PBEsol gives tetragonal ScSbO4 (I-4) a calculated widest gap near the Fermi level of 3.674 eV and a calculated gap between filled and empty levels of 3.674 eV.
SevenNet-0+D3(BJ) (machine-learned potential) predicts that In2AlN2P (Cm) has a bulk modulus of 95 GPa.
rev-vdW-DF2 gives a Rb_Cs center in cubic GaAgKCsF6 (F-43m) (substitution level 1/4) (remark: doubtful: it includes the strain energy of another functional's geometry) a substitution energy of 0.01 eV.
SevenNet-0 (machine-learned potential) gives monoclinic ordered Cd0.25Zn0.75O (Cm) (remark: without LO-TO splitting) a top optical phonon of 509 cm⁻¹.
PW91 gives a Ge_Sb center (6-fold site) in a sheet of Sb2Se3 (4.17% Ge substitution) an electron affinity of 4.98 eV.
PBE predicts that In2Al5GaN2As6 (Cm) has an energy of mixing from InGa3NAs3 and InAl3NAs3 in the Pmm2 structure of 9.585 meV/atom.
In the lab, Mg0.5Zn0.5O (alloy) shows a band gap of 4.5 eV (film). PBE0@PBE predicts that MgZnO2 (P-4m2) has a calculated widest gap near the Fermi level of 4.488 eV and a calculated gap between filled and empty levels of 4.488 eV.
PET-OMat-S+D3(BJ) (machine-learned potential) predicts that a (001)-oriented scheelite ZrGeO4 surface (film thickness 7.9 Å) has a surface energy of 1.21 J/m².
PBE predicts that a (010)-oriented orthorhombic ordered Ta0.6Nb0.4C surface (Immm) (film thickness 6.7 Å) has a work function of 3.66 eV.
PBEsol predicts that a neutral Se vacancy (site 4 of 4) in Pb2SnSe3 (P2/m) (24-atom cell) has a calculated gap between filled and empty levels of 0.000 eV.
BLYP+D3 predicts that an Au_Cd center (next to 3 S and 1 Se) in trigonal ordered CdS0.5Se0.5 (P3m1) (substitution level 1/18) (remark: doubtful: it includes the strain energy of another functional's geometry) has a substitution energy of 2.62 eV.
PET-MAD-S 1.6 (machine-learned potential) predicts that Ge2Sb2SeSTe3 (Cm) has a volume of 30.2 Å³ per atom.